1. ScNi4Au in F-43m: r2SCAN meta-GGA K0 178 GPa